Calculated properties

| formula | symmetry | system | method | result |
|---|---|---|---|---|
| Ce₂Se₂BrCl | No. 115 | (1+1) SL | DFT (PBEsol) | cell volume per atom 24.2 Å³ per atom |
| Pd₂AgZn | No. 123 | - | MACE-MPA-0 (machine-learned potential) | isotropic shear modulus μ (Hill approximation) 43.60 GPa; VRH Young's modulus 116.7 GPa; C11 169.7 GPa; C12 80.78 GPa; C13 109.4 GPa; C33 141.2 GPa |